Calculations on LaS3Sb [Pna21] with HSE06 yield a calculated bandgap energy of 1.87 eV.
Calculations on AgO8ScSe2 [C2/m] with r2SCAN yield a calculated bandgap energy of 2.54 eV.
Calculations on CaO5RbRe [Cmcm] with HSE06 yield a calculated bandgap energy of 3.33 eV.
Calculations on AsK7S2 [Imma] with HSE06+D3 yield a calculated bandgap energy of 0.99 eV.
Calculations on beryllium sulfate (BeSO4) [R32] with HSE06 yield a calculated bandgap energy of 8.39 eV.
With r2SCAN, we obtain for AgAu2O6Sc3 [C2/m] a calculated bandgap energy of 2.48 eV.
Calculations on Se4SnTe8Zn11 [P1] with HSE06 yield a calculated bandgap energy of 1.89 eV.
Calculations on Ba3Ir2O9Ti [P63/mmc] with HSE06 yield a calculated bandgap energy of 0.00 eV.
Calculations on Cs2TeBr2F4 [P-1] with r2SCAN yield a calculated bandgap energy of 3.38 eV.
With HSE06, we obtain for BaSnAs2 [I4/mcm] a calculated bandgap energy of 0.28 eV.
Calculations on AsNd3Se3 [I4132] with HSE06 (remark: 4f levels left out) yield a calculated bandgap energy of 1.01 eV.
Calculations on ordered inverse spinel Mg2MnO4 with HSE06 yield a calculated bandgap energy of 4.26 eV.
With r2SCAN, we obtain for Ir2SnTe [P-6m2] a calculated bandgap energy of 0.00 eV.
Calculations on Cr2Mo [Fd-3m] with r2SCAN yield a calculated bandgap energy of 0.00 eV.
With PBEsol, we obtain for Al5HfMgNb2Sc [R-3m] a calculated bandgap energy of 0.00 eV.
With r2SCAN+rVV10, we obtain for AgCl [Cmcm] a calculated bandgap energy of 1.48 eV. In the lab, AgCl (phase not stated) shows a band gap of 3.2 eV (50 K).